When CoPtPdSi3 in P4mm (pressurized to 15 GPa) is calculated with GGA-PBEsol, the computed E_g is 0.00 eV.

When In2AlN2As in P3m1 is calculated with DFT-LDA, the computed E_g is 0.00 eV.

We ran HSE on Ba2HfZrF12 in C222 (under biaxial strain of +1.5% in the (100) plane, other dimensions fixed) and found that its computed E_g is 8.75 eV.

We ran r2SCAN0 on Rb2CdGeSe4 in I-4 ([100], [001] shear strain component = +1.5%) and found that its computed E_g is 3.39 eV.

When TiS2 (P-3m1) is measured, the band gap is 0.3 eV (CdI2 type, single crystal). We ran sX-LDA on 1T-TiS2 in P-3m1 and found that its computed E_g is 0.42 eV.

When Fe4IrCuGe2 in P-4m2 is calculated with HISS, the computed E_g is 0.00 eV.

We ran mTASK on In4CaBi2 in C2/m (in the Li4CaBi2 lattice) and found that its computed E_g is 0.00 eV.

When Ca2HfO4 in I4/mmm is calculated with evGW0@r2SCAN, the computed E_g is 5.43 eV.

We ran PBEsol+DMFT on Na2Nb2Se3Te in P3m1 and found that its computed E_g is 0.68 eV.

When TiTaRh5Pt in Pmm2 is calculated with HSE, the computed E_g is 0.00 eV.

When CaInAlF6 in P312 is calculated with vdW-DF-C09, the computed E_g is 4.11 eV.

When C6H8I4Hg2N2 in P-1 (at 8 GPa) is calculated with HSE12, the computed E_g is 2.50 eV.

We ran LAK on BaGa2P2O7 in R32 (in the BaGa2B2O7 lattice) (remark: doubtful: a control may not isolate what it is meant to, or may not be quite as described) and found that its computed E_g is 4.36 eV.

When PtNi7 in P-6m2 (-1.2% biaxial strain parallel to (0001)) is calculated with HSE, the computed E_g is 0.00 eV.

We ran DSH on MgSc2SiS6 in R-3 and found that its computed E_g is 2.54 eV.

We ran HSE03 on BSiAsN4 in R3 (in the BSiPN4 lattice) and found that its computed E_g is 5.66 eV.